A Ga atom (bonded to 4 O at 1.81 to 1.87 Å) in low-density amorphous InGaZnO4 (4.75 g/cm³) (quenched structure 7, no defects) was studied in r²SCAN with semicore states (remark: such values missed their lab check; a learned potential made the glass), where its ⁷¹Ga quadrupolar coupling constant C_Q equals -13.6 MHz.